Formula  Method  Shortest In-C distance to the leaving ligand in the reactant [Å]  Longest In-C distance to the leaving ligand in the reactant [Å]  Total Wiberg-Mayer bond order to the leaving ligand  Relaxed force constant of the bond that breaks [N/m]  Bader charge on the leaving ligand in the reactant [e]  Electronic dissociation energy to unrelaxed fragments [kJ/mol]
gas-phase reaction In(allyl)Cl2 → InCl2 + allyl  PBE0-D3(BJ)  2.157  3.854  0.90  177  -0.25  246